Simulation summary

G0W0 from HSE06 with spin-orbit coupling gives hexagonal GeSb4Te7 (start: HSE06) a G0W0 class margin of 0.20 eV and an E_inv (G0W0, negative for inverted bands) of 0.20 eV.